We ran r2SCAN+rVV10 on a (11-21) slab of Al₃PdSc₃Si₂ (P-62m) and found that its surface formation energy is 1.63 J m⁻².

When a (010) slab of Cu₂SeSnTe₃Zn (Cm) is calculated with r²SCAN, the surface formation energy is 0.38 J m⁻².

We ran r²SCAN on a (010) slab of Cr₂O₄Si (Fddd) and found that its surface formation energy is 1.04 J m⁻².

When a (10-10) slab of CGaW₂ (P6₃/mmc) is calculated with r²SCAN, the surface formation energy is 1.60 J m⁻².

We ran r2SCAN+rVV10 on the (114) surface of Ag2BeGeSe4 (I-42m) (remark: may be polar) and found that its surface formation energy is 0.54 J m⁻².

When the (10-1) surface of NaSbP2S6 (P21) is calculated with r2SCAN+rVV10, the surface formation energy is 0.22 J m⁻².

When a (011) slab of CsHgPrSe₃ (Cmcm) is calculated with r2SCAN+rVV10, the surface formation energy is 0.45 J m⁻².

We ran r2SCAN+U on the (10-11) surface of Mn3TeO6 (R-3) and found that its surface formation energy is 0.93 J m⁻².

We ran r2SCAN+rVV10 on a (100) slab of MgN₄Ti₃ (Pm-3m) and found that its surface formation energy is 1.64 J m⁻².

When the (101) surface of Ag16PbMg7Ge8O32 (I-4) is calculated with r²SCAN, the surface formation energy is 0.69 J m⁻².

We ran r²SCAN on a (11-20) slab of AlPt₂Y (P6₃/mmc) and found that its surface formation energy is 1.56 J m⁻².

We ran r²SCAN on the (021) surface of Mo2Ni6P3 (Pmmn) (no spin) and found that its surface formation energy is 2.00 J m⁻².

We ran r2SCAN+rVV10 on the (110) surface of Na2Sn2Se3 (P21/c) and found that its surface formation energy is 0.37 J m⁻².

When a (130) slab of CsTe₃TmZn (Cmcm) is calculated with r2SCAN+rVV10 (remark: perhaps lowered by a distortion), the surface formation energy is 0.36 J m⁻².

When a (100) slab of CuGaMgTe₃ (Cm) is calculated with r2SCAN+rVV10 (remark: may be polar), the surface formation energy is 0.52 J m⁻².

When the (110) surface of Hf3Be2B4 (C2/m) is calculated with r²SCAN, the surface formation energy is 3.12 J m⁻².

When the (100) surface of defect chalcopyrite CdGa2Te4 (I-4) is calculated with r2SCAN+rVV10, the surface formation energy is 0.52 J m⁻².

When a (21-34) slab of ordered GeTe₀.₅Se₀.₅ (R-3m) is calculated with r2SCAN+rVV10, the surface formation energy is 0.39 J m⁻².

We ran r2SCAN+rVV10 on a (11-20) slab of Cu₂Pd₃Sr (P6/mmm) and found that its surface formation energy is 1.65 J m⁻².

We ran r2SCAN+U+rVV10 on the (210) surface of Cs2NaMoCl6 double perovskite (Fm-3m) and found that its surface formation energy is 0.39 J m⁻².

When a (213) slab of tetragonal Pt₂Si is calculated with r²SCAN, the surface formation energy is 1.52 J m⁻².

We ran r2SCAN+U+rVV10 on the (42-1) surface of Gd2MoO6 (C2/c) and found that its surface formation energy is 1.03 J m⁻².

We ran r²SCAN on a (01-12) slab of Al₅La₉S₂₁ (R3) and found that its surface formation energy is 0.77 J m⁻².

We ran r²SCAN on the (01-12) surface of Sr14Sn3As12 (R3) and found that its surface formation energy is 0.71 J m⁻².

When a (011) slab of Ag₈Hg₃ReSe₁₆Sn₄ (P1) is calculated with r2SCAN+rVV10, the surface formation energy is 0.33 J m⁻².

When the (102) surface of NdZrIr (Pnma) is calculated with r²SCAN, the surface formation energy is 1.33 J m⁻².

We ran r2SCAN+rVV10 on the (001) surface of Cs2RuO4 (Pnma) and found that its surface formation energy is 0.30 J m⁻².

We ran r2SCAN+rVV10 on the (201) surface of LaCuSb2 (P4/nmm) and found that its surface formation energy is 1.03 J m⁻².

When a (0001) slab of AlCo₂ (P-3m1) is calculated with r²SCAN, the surface formation energy is 2.44 J m⁻².

When a (210) slab of AsCaPd (Pnma) is calculated with r²SCAN, the surface formation energy is 0.82 J m⁻².

We ran r²SCAN on a (101) slab of CoMgNi (Amm2) and found that its surface formation energy is 1.76 J m⁻².

When a (01-12) slab of AlCo₃Mn₂ (P-3m1) is calculated with r²SCAN, the surface formation energy is 2.33 J m⁻².